DFT results

1. Al in place of Hf paired with a vacancy of O at the head-to-tail 90° domain wall on (011) in polar orthorhombic (Pca21) HfO2, a twin that exchanges b and c, by the operation (a,c,b), charge +1, defect at (0, 0, 0) and (0.25, -0.25, -0.25) of the non-polar parent's cell, 3-fold O site, one defect per 74 Å² of wall: LDA on r2SCAN+rVV10 geometries (remark: not checked against measurements; the periodic cell distorts the wall's potential step; uncorrected for its images' field, which can attract the wall) magnitude of ΔE between the domains on either side of the wall 0.001 eV
2. SiCl2CH3/MoSi2(10-11) (hexagonal phase, Si termination): RPBE//rev-vdW-DF2 (remark: the same calculation in rev-vdW-DF2 missed its lab check) reaction energy of formation from gaseous CH4, SiH4, HCl and H2 -1.21 eV
3. sphalerite zinc telluride, interstitial molybdenum atom, optimal growth conditions for doping, Mo at 0 eV on a chemical-potential scale where the pure element is 0: r2SCAN+rVV10 with HSE06 band edges (remark: a lower state may be missing; not checked against measurements) midgap formation energy 3.95 eV
4. amorphous Al2O3 with 7.2 OH per nm², inhibitor layer of 1,2,4-triazole (bound by triazole + OH* → C2H2N3* + H2O), 1.11 nm² cell: r2SCAN+rVV10 (remark: this method missed its lab check on layers' densities and losses; one patch of a glass that a learned potential made; sensitive to the site; some protons have moved; the slab has a lower form) reaction energy per added molecule from 0 to 0.9 per nm² -0.58 eV, reaction energy per added molecule from 0.9 to 1.8 per nm² -0.49 eV
5. gaseous Pd(OAc), name: (acetato)palladium: PBE0-D3(BJ)//ωB97X-D3(BJ) (remark: not checked against measurements) adiabatic ionization energy 8.52 eV, adiabatic electron affinity (anion optimises to a rearranged structure) 1.31 eV, vertical photodetachment energy of the anion in its rearranged form 2.25 eV
6. sulfur at the coincidence interface joining Cu(111) to a graphene bilayer, one solute in every 0.66 nm², 12:13 surface cells coincident, 16.1° twist, graphene lattice strained by -1.5% and -1.5%: rev-vdW-DF2 (remark: not checked against measurements; an idealized interface, with no sites tried inside the graphene) minimum segregation energy over all sites, relative to a substitutional site in bulk Cu (negative if bound) -1.26 eV
7. amorphous indium-zinc oxide (1:1 In:Zn), In atom (bonded to 6 O; 3.18 Å from the defect) at an O vacancy holding two H (charge +2; as one H on metal and a hydroxyl; the missing O was bonded to 2 In and 1 Zn; nearest metals Zn at 1.9 Å, In at 2.0 Å, In at 2.3 Å, In at 3.2 Å and In at 3.4 Å): r²SCAN (remark: such values missed their lab check, which had only other elements; a learned potential made the glass) ¹¹⁵In quadrupolar coupling constant C_Q -268 MHz, asymmetry parameter η of the electric field gradient tensor 0.70
8. Ge(111) with a full monolayer of H in on-top sites, band of the symmetric Hf-Cl stretch of Cl bonded to Hf (one mode per cell) at the reacting site after the step Ge-H* + HfCl4 → Ge-HfCl3* + HCl, simulation cell of 1.2 nm²: r2SCAN+rVV10 (remark: not checked against measurements; this method's intensities are noisy on Si and Ge, and weak ones by twofold or more; the product may have lower forms) integrated IR absorption intensity per cell, polarised along the surface normal 13 km/mol